Computed values

formula & symmetry & method & result \\
\hline
Li1 Rb1 Se2 Zn1 & I-4m2 & DFT-PBEsol & a-axis lattice constant 4.113 Å; c-axis length 13.98 Å; mass density 4.435 g cm⁻³; average nearest-neighbour interatomic distance 2.720 Å; mean nearest-neighbour (NN) distance of zinc for a coordination number of 4 2.509 Å \\
Cu2 Pd3 W1 & P4/mmm & DFT (r2SCAN) & a-axis lattice constant 2.765 Å; c-axis length 10.86 Å \\